Calculated properties

crystal & symmetry & system & theory & remark & result \\
\hline
diamond cubic silicon & - & (Au$_\text{Si}$ + C$_\text{i}$) complex, net spin 0 μB at charge -1 and 1 μB at charge -2 & hybrid DFT (HSE06) & the same atoms are lower as another defect; the spin is unsure; may be a broken-symmetry spin state; from an extrapolated curve; such barriers missed their lab check, and real ones can be far lower & classical activation energy for hole capture at charge -2, from the CC diagram 2.30 eV \\
wurtzite GaN & P63mc & P on N's site next to interstitial F, net spin 1 μB at charge 0 and 0 μB at charge -1 & hybrid DFT (HSE06) & one charge is never the lowest (negative U); from an extrapolated curve; such barriers missed their lab check, and real ones can be far lower & classical activation energy for hole capture at charge -1, from the CC diagram 0.14 eV \\
2H-tungsten disulfide & P6$_{3}$/mmc, hexagonal & point defect V$_\text{S}$, net spin 0 μB at charge 0 and 1 μB at charge -1 & hybrid DFT (HSE06) & from an extrapolated curve; such barriers missed their lab check, and real ones can be far lower & classical electron capture barrier at charge 0 from the configuration coordinate diagram 0.28 eV \\
wurtzite aluminum nitride & P6$_{3}$mc, hexagonal & point defect Pd$_\text{Al}$, net spin 1 μB at charge -2 and 0 μB at charge -3 & DD-r²SCAN & the carrier changes its orbital on the way; such barriers missed their lab check, and real ones can be far lower & classical electron capture barrier at charge -2 from the configuration coordinate diagram 0.25 eV; activation barrier for capture of an electron at charge -2, Marcus model 0.13 eV \\
4H-silicon carbide & - & (Si$_\text{C}$ + V$_\text{C}$) complex, on the quasi-cubic site of C and the quasi-cubic site of C, net spin 0 μB at charge +2 and 1 μB at charge +1 & DFT (r2SCAN) & from an extrapolated curve; such barriers missed their lab check, and real ones can be far lower & classical electron capture barrier at charge +2 from the configuration coordinate diagram 1.43 eV \\
HZO (HfZrO$_{4}$) & Pc, monoclinic & point defect C$_\text{O}$, on the O site with 2 Hf + 2 Zr neighbours at a mean 2.19 Å, net spin 1 μB at charge +5 and 0 μB at charge +4 & DD-r²SCAN & it has rearranged away from the named sites; one charge is never the lowest (negative U); an unsure charge correction; a lower structure may be missing; such barriers missed their lab check, and real ones can be far lower & classical electron capture barrier at charge +5 from the configuration coordinate diagram 1.50 eV; activation barrier for capture of an electron at charge +5, Marcus model 1.00 eV \\
A-lanthanum oxide & - & point defect Fe$_\text{La}$, net spin 6 μB at charge +3 and 7 μB at charge +2, in a metastable form at charge +3 & HISS & the same atoms are lower as another defect; may be a broken-symmetry spin state; the host also self-traps holes; such barriers missed their lab check, and real ones can be far lower & classical activation energy for hole capture at charge +2, from the CC diagram 0.00 eV; nonradiative hole capture barrier in the Marcus approximation, charge state +2 before capture 0.01 eV \\
InGaZnO4 & P2/m & Al on Ga's site next to a vacancy of Ga, with its cations ordered, net spin 1 μB at charge 0 and 0 μB at charge -1 & hybrid DFT (HSE06) & one charge is never the lowest (negative U); the carrier changes its orbital on the way; such barriers missed their lab check, and real ones can be far lower & classical electron capture barrier at charge 0 from the configuration coordinate diagram 0.03 eV; activation barrier for capture of an electron at charge 0, Marcus model 0.02 eV; nonradiative hole capture barrier in the Marcus approximation, charge state -1 before capture 0.02 eV \\
low quartz (silica) & - & (Mg$_\text{Si}$ + V$_\text{O}$) complex, net spin 1 μB at charge +1 and 0 μB at charge 0 & DD-r²SCAN & from an extrapolated curve; such barriers missed their lab check, and real ones can be far lower & classical activation energy for hole capture at charge 0, from the CC diagram 0.55 eV \\
beta-gallium oxide & C2/m, monoclinic & point defect Sr$_\text{Ga}$, on the Ga site with 6 O neighbours at a mean 2.00 Å, net spin 2 μB at charge +1 and 1 μB at charge 0, in a metastable form at charge 0 & hybrid DFT (HSE06) & the same atoms are lower as another defect; the carrier changes its orbital on the way; the host also self-traps holes; from an extrapolated curve; such barriers missed their lab check, and real ones can be far lower & classical activation energy for hole capture at charge 0, from the CC diagram 0.04 eV; nonradiative hole capture barrier in the Marcus approximation, charge state 0 before capture 0.06 eV \\
baddeleyite (zirconia) & - & point defect C$_\text{i}$, net spin 1 μB at charge -3 and 0 μB at charge -4, in a metastable form at charge -3 & DFT (r2SCAN) & one charge is never the lowest (negative U); the same atoms are lower as another defect; the host also self-traps holes; such barriers missed their lab check, and real ones can be far lower & classical activation energy for hole capture at charge -4, from the CC diagram 1.13 eV; nonradiative hole capture barrier in the Marcus approximation, charge state -4 before capture 0.49 eV \\
bixbyite In2O3 & Ia-3 & Te on O's site, net spin 1 μB at charge +5 and 0 μB at charge +4 & DD-r²SCAN & one charge is never the lowest (negative U); it has rearranged away from the named sites; an unsure charge correction; the host also self-traps holes; such barriers missed their lab check, and real ones can be far lower & classical activation energy for hole capture at charge +4, from the CC diagram 0.00 eV; nonradiative hole capture barrier in the Marcus approximation, charge state +4 before capture 0.00 eV \\
tetragonal strontium titanate & - & point defect V$_\text{Ti}$, net spin 0 μB at charge 0 and 1 μB at charge -1, in a metastable form at charge 0 & hybrid DFT (HSE06) & a lower electronic state was found; one charge is never the lowest (negative U); one charge would lose its carrier to a band; depends on the cell's size; may include a distortion of the host itself; such barriers missed their lab check, and real ones can be far lower & classical electron capture barrier at charge 0 from the configuration coordinate diagram 1.23 eV; activation barrier for capture of an electron at charge 0, Marcus model 1.22 eV; classical activation energy for hole capture at charge -1, from the CC diagram 0.30 eV; nonradiative hole capture barrier in the Marcus approximation, charge state -1 before capture 0.28 eV \\
cubic cadmium telluride & - & point defect Mo$_\text{Cd}$, net spin 3 μB at charge +1 and 4 μB at charge 0 & HISS & from an extrapolated curve; such barriers missed their lab check, and real ones can be far lower & classical electron capture barrier at charge +1 from the configuration coordinate diagram 0.42 eV; classical activation energy for hole capture at charge 0, from the CC diagram 0.19 eV \\
α-alumina & R$\bar{3}$c, rhombohedral & point defect C$_\text{Al}$, net spin 1 μB at charge 0 and 0 μB at charge -1 & HISS & it has rearranged away from the named sites; such barriers missed their lab check, and real ones can be far lower & classical electron capture barrier at charge 0 from the configuration coordinate diagram 0.12 eV; activation barrier for capture of an electron at charge 0, Marcus model 0.05 eV; classical activation energy for hole capture at charge -1, from the CC diagram 1.24 eV; nonradiative hole capture barrier in the Marcus approximation, charge state -1 before capture 0.73 eV \\
cassiterite (tin dioxide) & - & point defect Fe$_\text{Sn}$, net spin 3 μB at charge +1 and 4 μB at charge 0 & DFT (r2SCAN) & a lower electronic state was found; from an extrapolated curve; such barriers missed their lab check, and real ones can be far lower & classical electron capture barrier at charge +1 from the configuration coordinate diagram 0.07 eV \\